Calculated properties

At the r²SCAN level, the I_C defect in β-carborundum (charge state +1) shows an I self-force constant (same in all directions) of 19.0 eV/Å².